Computed values

We ran PBEsol on a (100)-oriented orthorhombic ScAlGe surface (Cmcm) (3.9 Å film) and found that its calculated band gap is 0.00 eV.

We ran PBEsol on Sc<sub>2</sub>CF<sub>2</sub> MXene and found that its calculated band gap is 0.91 eV.

Measurements on bulk V3AsN (filled Re3B type, Cmcm) find a band gap of 0 eV (a metal, no gap). When a (110)-oriented orthorhombic V<sub>3</sub>AsN surface (Cmcm) (8.8 Å film) is calculated with r2SCAN+D3(BJ)-ATM, the calculated band gap is 0.00 eV.

We ran HSE06 on a film, in (110) orientation, of RuB<sub>2</sub> (ruthenium diboride) (about 7 Å thick, with P for the outermost B) and found that its calculated band gap is 0.00 eV.

When orthorhombic Nb<sub>3</sub>WMo<sub>2</sub> (Cmmm) is calculated with r2SCAN+SOC, the calculated band gap is 0.00 eV.

When the (010) surface of ZnWO4 (P21/c) (9.3 Å film) is calculated with r2SCAN+SOC (remark: doubtful: the cells may differ in a second way, such as a distortion that only some of them made, so their differences needn't come from the stated change), the calculated band gap is 3.30 eV.

We ran PBEsol+DMFT on tetragonal CrAu<sub>8</sub> (I4/mmm) and found that its calculated band gap is 0.00 eV.

When a freestanding sheet of orthorhombic WSnS<sub>4</sub> (Pmmn) (4 layers) is calculated with HISS, the calculated band gap is 0.00 eV.

When monoclinic Cs<sub>3</sub>Bi<sub>3</sub>S<sub>3</sub>Te<sub>2</sub>Se (Cm) is calculated with TASK, the calculated band gap is 2.06 eV.

When a (110)-oriented tetragonal Mo<sub>5</sub>Pt<sub>4</sub> surface (I4/mmm) (17.7 Å film) is calculated with HISS, the calculated band gap is 0.00 eV.

When orthorhombic Hf<sub>3</sub>In<sub>5</sub> (Cmmm) is calculated with PBEsol, the calculated band gap is 0.00 eV.

We ran HSE06 on monoclinic Sc<sub>4</sub>FeGa (C2/c) and found that its calculated band gap is 0.00 eV.

When a (010)-oriented monoclinic Sr<sub>3</sub>RuC<sub>4</sub> surface (C2/m) (9.4 Å film) is calculated with HSE06, the calculated band gap is 0.00 eV.

When a (010)-oriented orthorhombic FrZnI<sub>3</sub> surface (Cmc2<sub>1</sub>) (14.7 Å film) is calculated with HSE06, the calculated band gap is 4.15 eV.

When a film, in (111) orientation, of CeO<sub>2</sub> (ceria) (about 9 Å thick, with S for the outermost O) is calculated with HISS, the calculated band gap is 2.51 eV.

We ran PBEsol on a (0001) film of NbAu4 (about 12 Å thick ({111} on the underlying cubic axes), with Ag for the outermost Au) and found that its calculated band gap is 0.00 eV.